Simulation summary

O vacancy with extra NH, near the a-La2O3/a-SiO2 interface, in the amorphous La2O3, 1.8 Å away from interface 1 by DFT-r2SCAN (remark: one site in one model; the defect moves or rebonds away from this site; a lower structure may be missing; not checked against measurements) → Eb(NH) (free-radical reference, EF at mid-gap of a-La2O3, positive if bound) 3.10 eV